- oxygen vacancy near the a-ZrO2/a-SiO2 interface, 0.3 Å into the amorphous ZrO2 from interface 1: TASK (remark: one site in one model; a metastable level in HSE06; the same calculation in HSE06 missed its lab check) E(+1/0) − E_V, with E_V of amorphous ZrO2 2.06 eV
- O vacancy with 2 added H atoms near the amorphous ZrO2/amorphous Al2O3 interface, 0.1 Å into the amorphous Al2O3 from interface 1: HISS (remark: one site in one model; a metastable level in HSE06; the passivant doesn't stay bonded at the defect; the defect moves or rebonds away from this site; a nearby site is lower; a lower state of another sort isn't counted; its depth differs with its charge; the same calculation in HSE06 missed its lab check) E(+3/+2) − E_V, with E_V of amorphous ZrO2 3.28 eV